Simulation summary

r2SCAN run on Co8Ni15B6 (Fm-3m) finished: bulk modulus = 237 GPa
r2SCAN run on NiMnO3 (R3c) finished: bulk modulus = 222 GPa
PBEsol run on PtGa2 (I41/acd) finished: bulk modulus = 132 GPa
PBEsol run on Mo7ReSi16 (P4/mmm) finished: bulk modulus = 223 GPa
r2SCAN run on β-Nb2C (P-31m) finished: bulk modulus = 251 GPa
r2SCAN run on Mg2Zr5O12 (P-1) finished: bulk modulus = 184 GPa
r2SCAN run on La2FeTiAsN3 (P4/nmm) finished: bulk modulus = 113 GPa
r2SCAN run on Mg2NbN3 (Cc) finished: bulk modulus = 159 GPa
r2SCAN+U run on BaMo2(P2O7)2 (C2/c) finished: bulk modulus = 62 GPa
r2SCAN+U run on AlMo5O9 (P2/c) finished: bulk modulus = 205 GPa
r2SCAN run on Fe7Al (Pm-3) finished: bulk modulus = 154 GPa
r2SCAN run on cubic lanthanum oxide (Ia-3) finished: bulk modulus = 119 GPa [measured: La2O3 (A-type hexagonal, P-3m1): bulk modulus = 113 GPa]
r2SCAN run on SrY3Cu4O8 (R-3m) finished: bulk modulus = 109 GPa
r2SCAN run on CaZnOTe (P63mc) finished: bulk modulus = 55 GPa
r2SCAN run on bismuth vanadate (P2_1/m) finished: bulk modulus = 59 GPa [measured: BiVO4 (C2/c): bulk modulus = 150 GPa]
r2SCAN+U run on nickel ferrite (Imma) finished: bulk modulus = 189 GPa [measured: NiFe2O4 (spinel, Fd-3m): bulk modulus = 182 GPa]
PBEsol run on LiNi (P-6m2) finished: bulk modulus = 96 GPa
r2SCAN+U run on NaFe3Pt2O9 (R-3c) finished: bulk modulus = 191 GPa
r2SCAN run on Hf2TaC2N (R-3m) finished: bulk modulus = 284 GPa
r2SCAN+U run on Na3SrCrW2ReO12 (P2/c) finished: bulk modulus = 157 GPa
r2SCAN+U run on Lu2NiCrO6 (P2_1/c) finished: bulk modulus = 198 GPa
r2SCAN+U run on AlMo2(BO3)3 (P-3c1) finished: bulk modulus = 204 GPa
r2SCAN+U run on rubidium ferrite (P2_1) finished: bulk modulus = 35 GPa
r2SCAN+U run on Li2MnSn3O8 (R-3m) finished: bulk modulus = 101 GPa
r2SCAN run on Nb5Al2C3 (R-3m) finished: bulk modulus = 201 GPa
PBEsol run on LuCoC (P4_2/mmc) finished: bulk modulus = 160 GPa
r2SCAN run on LiMn2Pt2Ga (Pmmm) finished: bulk modulus = 122 GPa
r2SCAN run on AgCd2(PO4)2 (I4cm) finished: bulk modulus = 49 GPa
r2SCAN+U run on CdCoMn2Ti2O8 (Imm2) finished: bulk modulus = 153 GPa
r2SCAN run on HfMn3Rh4 (Im-3m) finished: bulk modulus = 185 GPa
r2SCAN run on CeMnFeB6 (C2/m) finished: bulk modulus = 205 GPa
r2SCAN run on CoNiB (Pnma) finished: bulk modulus = 263 GPa